Calculated properties

## LaRuGeF (P4/nmm)
r2SCAN results
resistivity–mean free path product along the worst axis: 80.0 ×10⁻¹⁶ Ω m²

## TmPtSn (P6̄2m, hexagonal)
r2SCAN results
R(450 nm): 41 %
R(550 nm): 47 %
R(633 nm): 54 %
R(650 nm): 54 %

## Ca₃TeS₂ (P3̄m1, trigonal)
r2SCAN+rVV10 results
n(Te 5s) per atom summed over filled states: 1.8
Te 5s-band center vs. VBM (occupied states): -10.23 eV
n(Te 5p) per atom summed over filled states: 5.4
Te 5p-band center vs. VBM (occupied states): -1.75 eV
n(S 3p) per atom summed over filled states: 5.4
S 3p-band center vs. VBM (occupied states): -2.75 eV

## Na3Sr3GaP4 (P63mc)
r2SCAN+rVV10 results
n(Ga 4s) per atom summed over filled states: 1.0
Ga 4s-band center vs. VBM (occupied states): -7.19 eV
n(Ga 4p) per atom summed over filled states: 2.1
n(P 3p) per atom summed over filled states: 4.6
P 3p-band center vs. VBM (occupied states): -1.44 eV

## LaRu2In2B (P4/mmm)
r2SCAN results
wavelength of the reflectance dip: 570 nm
reflectance at the dip: 41 %

## Li2LaNpTe4 (P2/m)
r2SCAN+rVV10 results
hole effective mass mh* at 6° to the [101] axis: 0.61 m₀
hole effective mass mh* at 8° to the [101̄] axis: 2.9 m₀
hole effective mass along [010]: 3.3 m₀

## KHfF₅ (Immm, orthorhombic)
r2SCAN results
energy spacing of the two uppermost valence bands: 0.24 eV

## CoPaON (P4/mmm, tetragonal)
r2SCAN results
real part of the dielectric constant at a wavelength of 633 nm: 9.1
Im(ε) at 633 nm: 5.8

## Sr₃MnSnO₇ (I4mm, tetragonal)
r2SCAN+U results
net magnetic moment μ: 0.00 μ_B/atom

## YPd₇Bi₂ (I4/mmm, tetragonal)
r2SCAN results
n(Bi 6p) per atom summed over filled states: 3.1
bismuth 6p band centre (filled states only, Fermi level at zero): -3.72 eV

## Ba₃In₄Bi₄ (Immm, orthorhombic)
r2SCAN+rVV10 results
bismuth 6s band centre (filled states only, Fermi level at zero): -10.72 eV
n(Bi 6p) per atom summed over filled states: 3.9
bismuth 6p band centre (filled states only, Fermi level at zero): -2.23 eV

## Tl₃DyAc₂Te₆ (C2/m, monoclinic)
r2SCAN+rVV10 shifted to the HSE06 gap results
refractive index n (λ → ∞): 2.88
high-frequency dielectric constant: 8.27
optical constant n at 589 nm: 3.29
birefringence in the long-wavelength limit: 0.014
birefringence value (Δn) at λ = 589 nm: 0.006
optical absorption edge at 1 μm⁻¹ (direct transitions only): 2.42 eV

## Ag₂Ga₂Bi (I4/mmm, tetragonal)
r2SCAN results
density of states at the Fermi energy: 0.39 per eV per atom

## KTl₂TmCl₆ (R3̄, rhombohedral)
r2SCAN+rVV10 results
in-plane (ab) electron effective mass: 1.1 m₀
me* along c: 0.55 m₀

## WCrRh₆ (P4/mmm, tetragonal)
r2SCAN results
imaginary part of the interband dielectric function at 3 eV: 31
imaginary part of the interband dielectric function at 5 eV: 6.4

## Sc₆P₅ (C2/m, monoclinic)
r2SCAN results
imaginary part of the interband dielectric function at 0.5 eV: 23
imaginary part of the interband dielectric function at 0.75 eV: 16
imaginary part of the interband dielectric function at 1 eV: 11
imaginary part of the interband dielectric function at 1.25 eV: 6.7
imaginary part of the interband dielectric function at 1.5 eV: 6.5
imaginary part of the interband dielectric function at 2 eV: 14

## Pd3Cu2Zn (P4/mmm)
r2SCAN results
unscreened Drude plasma energy: 5.83 eV
lowest of the three principal unscreened plasma energies: 5.75 eV
LSPR quality factor −ε′/ε″ (λ = 633 nm): 0.48
solar absorptance at zero transmittance: 36 %
T_vis of a 10 nm film: 26 %
spectral width of the indefinite-permittivity range: 0.00 eV

## RaCrN2 (Cmce)
r2SCAN results
density of states at the Fermi energy: 0.17 per eV per atom

## AgMgBr3 (P-31m)
r2SCAN+rVV10 results
average atomic basin volume of silver from Bader analysis: 21.9 Å^3
average atomic basin volume of magnesium from Bader analysis: 6.0 Å^3
average atomic basin volume of bromine from Bader analysis: 34.6 Å^3

## Pd₄CuGa (Cmmm, orthorhombic)
r2SCAN results
average atomic basin volume of palladium from Bader analysis: 15.8 Å^3
average atomic basin volume of copper from Bader analysis: 10.6 Å^3
average atomic basin volume of gallium from Bader analysis: 11.0 Å^3

## C₁₈H₃₂N₈O₂ (P1̄, triclinic)
r2SCAN+rVV10 results
24 component of the elastic stiffness tensor in Voigt notation: -2.0 GPa
25 component of the elastic stiffness tensor in Voigt notation: -2.4 GPa
26 component of the elastic stiffness tensor in Voigt notation: -2.5 GPa
34 component of the elastic stiffness tensor in Voigt notation: 3.3 GPa
35 component of the elastic stiffness tensor in Voigt notation: 9.5 GPa
36 component of the elastic stiffness tensor in Voigt notation: -0.2 GPa

## Ba₂AcSbO₆ (C2/m, monoclinic)
r2SCAN results
average electron effective mass: 0.43 m₀

## La₄NiSb (P2₁/m, monoclinic)
r2SCAN results
resistivity–mean free path product along the worst axis: 94.0 ×10⁻¹⁶ Ω m²

## YScAg₂ (Fm3̄m, cubic)
r2SCAN results
perceptual lightness L*: 73
CIE a*: 0.00
CIELAB b* (+ yellow, − blue): 24
CIELAB chroma C*: 24